According to DFT (PBEsol), CoPd$_2$ (space group Cmcm) (spins parallel) has a V/N of 13.4 Å3/atom. At the DFT (PBEsol) level, Pt$_3$Ni$_3$Cd$_2$ (space group Pmmm) (spins ferromagnetic) shows a V/N of 14.2 Å3/atom.